First-principles data

DFT-r2SCAN run on Mg6Pt5 [Cmmm, no. 65] finished: calculated band gap with spin-orbit coupling = 0.00 eV